Computed values

compound & system & functional & F–Si internuclear separation for the bond holding it to the surface before the recoil is applied [Å] & atoms-in-molecules (AIM) charge on the kicked F before the impulse [e] & average QTAIM charge of the Si atoms directly bonded to it before the impulse [e] \\
\hline
4.9 nm⁻² single-silanol α-cristobalite SiO$_2$(101) modified by 0.6 nm⁻² HF & recoil ejection of F from the surface, fluorine at a depth of 1.62 Å from the slab's highest atom, attached through 1 F–Si bond, recoiling perpendicularly outward, 0 K, 1.63 nm² cell & DFT (r2SCAN) & 1.60 & -0.85 & 3.25 \\